First-principles data

W native oxide, modeled as a-WO3 with 4.1 OH/nm², reaction C2H5O* + H2 → EtOH + H* at a full inhibitor layer of ethanol (bound by EtOH + OH* → C2H5O* + H2O; 3.4 per nm²), 1.46 nm² cell, gas at 10 Pa; transition-state theory on rev-vdW-DF2//r2SCAN+rVV10 (remark: r2SCAN+rVV10 missed its lab check on layers' densities and losses; one patch of a glass that a learned potential made); Arrhenius activation energy referenced to the adsorbed state at 250 °C: 1.95 eV; log10 k_fwd (k_fwd in s⁻¹, adsorbed reactant) at 250 °C: -8.6; log k_b (base 10, backward reaction, s⁻¹) at 250 °C: 6.4; lg of the reactive collision probability at the surface at 250 °C: -21.2
bare W(110), reaction WF6 → WF5* + F* at a full inhibitor layer of acetic acid (bound by AcOH → C2H3O2* + ½ H2; 7.4 per nm²), less one molecule per cell,, 1.48 nm² cell, gas at 10 Pa; transition-state theory on optB88-vdW//r2SCAN+rVV10 (remark: not checked against measurements; from a constrained structure, not a true saddle; the adsorbed precursor is ionized, so this holds only at about one per cell; the inhibitors move aside, over an unknown barrier; with estimated vibrations); Arrhenius activation energy referenced to the adsorbed state at 400 °C: 2.31 eV; log10 k_fwd (k_fwd in s⁻¹, adsorbed reactant) at 400 °C: -6.3; lg(r_f / s⁻¹) per site, reverse reaction excluded, T = 400 °C: -10.2